Calculated properties

1. sinoite (disilicon dinitride oxide), sodium substituting for silicon: DD-RSH-CAM ZPL energy for electron capture by the -2 charge state 4.02 eV, reorganisation energy λ for electron capture by a centre of charge -2 1.19 eV, mean phonon energy Eph for capture of an electron by the -2 charge state 102 meV, lower bound on the Huang–Rhys factor S for electron capture in charge state -2 11.7, classical barrier for nonradiative electron capture in the -2 charge state 1.68 eV, PL band maximum ħω_max for radiative capture of a CBM electron in charge state -2 2.83 eV
2. 4H-SiC (P63mc), interstitial Ir, net spin 1 μB at charge +2 and 0 μB at charge +1, in a metastable form at charge +1: DFT (r2SCAN) (remark: one charge is never the lowest (negative U); a lower electronic state was found; other motions may carry the capture; such barriers missed their lab check, and real ones can be far lower) non-radiative electron-capture barrier by Marcus theory, starting from charge state +2 0.21 eV
3. thermal ALD of MoSi2 on Si-terminated hexagonal MoSi2(10-11) from MoO2Cl2, then SiHCl3, then H2, doses: 10 Pa for 2 s then 100 Pa for 10 s then 100 Pa for 10 s, with 5 s purges: a mean-field microkinetic model on r2SCAN+rVV10//rev-vdW-DF2 (worse than guessing on published processes) (remark: this model missed its lab check; some by-products' volatility is assumed; saturation is unsure, as dense layers rebuild the surface; no growth of MoSi2, with solid SiO2 favoured; that may be false, as this functional puts deposition too far uphill) net Mo GPC at 400 °C 0.0086 atoms/nm², net Si GPC at 400 °C 0.00 atoms/nm²
4. gas-phase dissociative electron attachment e⁻ + MeSH → CH2SH + H⁻, parent molecule: methanethiol: ωB97M-V//ωB97X-D3(BJ) (remark: not checked against measurements) thermochemical threshold at 0 K 3.25 eV